DFT results

crystal & system & functional & remark & result \\
\hline
Si(100)-(2×1):H with one H per dimer atom versus amorphous SiO2 with 4.1 OH nm⁻² & initial uptake of tricarbonyl(trimethylenemethane)ruthenium with no inhibitor, precursor pressure of 10 Pa & transition-state theory on r2SCAN+rVV10 (no better than guessing on published processes) & this method missed its lab check on sticking probabilities; first steps on ideal surfaces, not a film's selectivity; one patch of a glass that a learned potential made; the reference surface relaxed to a lower form; the slab has a lower form; this approach missed its lab check on selectivity; uptake on H-terminated Si is rough & log10 relative uptake rate (H-terminated Si vs. SiO2, 150 °C) -10.1 \\
amorphous HfO2 with 6.7 OH per nm² & methoxo(methyl)bis(methylcyclopentadienyl)hafnium adsorbed on a full inhibitor layer of acetic acid (bound by AcOH + OH* → C2H3O2* + H2O; 6.7 per nm²), 1.19 nm² cell & ωB97M-V//r2SCAN+rVV10 & not checked against measurements; one patch of a glass that a learned potential made & non-dissociative adsorption energy (negative if bound) -1.02 eV \\